First-principles data

## V_O near the SiO2/4H-SiC(11-20) interface, interface 2, depth 4.7 Å into a-SiO2, 2 silicon neighbors
TASK results
remark: one site in one model; shallow levels aren't counted
stable charge with the Fermi level at the VBM of 4H-SiC: 2 e
stable charge with the Fermi level at the CBM of 4H-SiC: 0.00 e